Calculated properties

crystal; space group; system; theory; remark; substitution energy E_sub [eV]
Ba2ThAg2Se5; C2/m, No. 12; Sr-on-Ba substitution (Sr_Ba), 1 of 6 replaced; MACE-MPA-0+D3(BJ) (machine-learned potential); -; 0.22
Ag2HgSiSSe3; Cm, No. 8; Br-on-S substitution (Br_S), 1 of 4 replaced; AM05; doubtful: it includes the strain energy of another functional's geometry; 0.31
In2Al5As6Sb; Cm; Pb substituting for Al (site 1 of 5), 1 in 10; DFT (PBEsol); -; 1.63
Sr3Cu2Zn2Sb4; P-3m1, No. 164; Hg-on-Zn substitution (Hg_Zn), 1 of 6 replaced; DFT (r2SCAN); -; 0.47
SrZn2Al5; Immm, No. 71; Ga-on-Al substitution (Ga_Al) (7-fold site), 1 of 20 replaced; r2SCAN+D4+SOC; doubtful: it includes the strain energy of another functional's geometry; -0.11
CaPtGa5; P4/mmm, No. 123; Cd-on-Ga substitution (Cd_Ga) (12-fold site), 1 of 20 replaced; DFT (r2SCAN); -; 0.12
Li2ThTl2S4; C2/m; Sb substituting for S (next to 1 Li), 1 in 16; GAM; doubtful: it includes the strain energy of another functional's geometry; 3.21
rutile GeO2; P42/mnm; Mo substituting for Ge, 1 in 16; r2SCAN+D3(BJ); doubtful: it includes the strain energy of another functional's geometry; 0.24
AgCNS; Pnnm, No. 58; Hg-on-Ag substitution (Hg_Ag), 1 of 8 replaced; PET-OMat-S (machine-learned potential); -; 0.71
TiGe3O8; Pmmm, No. 47; Ga-on-Ge substitution (Ga_Ge) (site 2 of 3), 1 of 9 replaced; DFT-LDA; doubtful: it includes the strain energy of another functional's geometry; 1.26
layered LiRhO2; R-3m, No. 166; Mg-on-Li substitution (Mg_Li), 1 of 13 replaced; mBEEF; doubtful: it includes the strain energy of another functional's geometry; 0.63
NbPt2; Immm, No. 71; Au-on-Pt substitution (Au_Pt), 1 of 18 replaced; r2SCAN+rVV10; -; 0.87